| compound | space group | functional | computed band-gap energy [eV] |
|---|---|---|---|
| F6LiRb2Sc | #225 | G0W0 with spin-orbit coupling | 12.08 |